First-principles data

Within r²SCAN, Ga incorporated on the In sublattice neighboring a vacant In site in c-In2O3 (charge state -1, at the In site coordinated by 6 O at 2.13–2.23 Å) (remark: such values missed their lab check, which had only other elements) is found to have an initial-state In 3d core-level shift ΔEB with respect to the perfect crystal for the atom at 2.7 Å from the defect centre of -0.59 eV, an initial-state In 3d core-level shift ΔEB with respect to the perfect crystal for the atom at 3.0 Å from the defect centre of -0.56 eV, an initial-state In 3d core-level shift ΔEB with respect to the perfect crystal for the atom at 4.3 Å from the defect centre of -0.30 eV, an initial-state In 3d core-level shift ΔEB with respect to the perfect crystal for the atom at 4.4 Å from the defect centre of -0.68 eV, an initial-state In 3d core-level shift ΔEB with respect to the perfect crystal for the atom at 4.6 Å from the defect centre of -0.68 eV and an initial-state In 3d core-level shift ΔEB with respect to the perfect crystal for the atom at 5.1 Å from the defect centre of -0.17 eV.